Calculated properties

CsCdInBr6 [P312, trigonal] / r2SCAN+rVV10 shifted to the HSE06 gap / refractive index at long wavelengths: 1.79 / electronic permittivity: 3.21 / refractive index at 589 nm: 1.84 / birefringence at long wavelengths: 0.011 / birefringence at 589 nm: 0.015 / Abbe number: 25